crystal, space group, method, compression modulus [GPa], observed
TlAg₂AlTe₄, "I4̄, no. 82", r2SCAN+rVV10, 45, -
PdSc₁₆W₁₅N₄₈, "P1, no. 1", r2SCAN meta-GGA, 189, -
Cd₂SiCAs₄, "I4̄, no. 82", r2SCAN+rVV10, 79, -
Sc₃Ga₂Ge₃, "Cmcm, no. 63", r2SCAN meta-GGA, 90, -
Re₃Co, "P6₃/mmc, no. 194", r2SCAN meta-GGA, 354, -
Sc₂Mg, "Cmcm, no. 63", DFT (PBEsol), 52, -
PrOS, "Cmce, no. 64", r2SCAN meta-GGA, 98, -
In₃PTe₃, "Cm, no. 8", r2SCAN meta-GGA, 33, -
boron oxide-I, -, r2SCAN meta-GGA, 51, B2O3 (amorphous): bulk modulus = 12.1 GPa (293 K)
BaPdIn₂Sn, "I4mm, no. 107", r2SCAN meta-GGA, 57, -
U₂C₂Se, "C2/c, no. 15", r2SCAN+rVV10, 92, -
Fe(CH₆N₄S)₂(SCN)₂, "P1̄, no. 2", r2SCAN+rVV10, 21, -
low-temperature La₂WO₆, -, r2SCAN meta-GGA, 130, -
Sr₅CaAl₂O₈F₂, "Fmm2, no. 42", r2SCAN meta-GGA, 103, -
zirconium digermanide, "Fddd, no. 70", r2SCAN meta-GGA, 119, -
In36TcTe18Se17, P3m1, r2SCAN meta-GGA, 21, -
Ti₃SbH, "Pm3̄m, no. 221", DFT (PBEsol), 141, -
cubic Laves phase TmAl₂, -, r2SCAN meta-GGA, 90, -
VP2O7, C2/c, r2SCAN+U, 33, -
GdFe₂GeC, "Cmcm, no. 63", r2SCAN meta-GGA, 133, -
Ba₇La₁₆Cu₄MgPt₄O₄₀, "P1, no. 1", r2SCAN+U, 113, -
FeCoSb₄, "P2/m, no. 10", r2SCAN meta-GGA, 90, -
Al₅Ti₃N₈, "R3̄m, no. 166", r2SCAN meta-GGA, 277, -
half-Heusler HfRuSb, -, r2SCAN meta-GGA, 154, -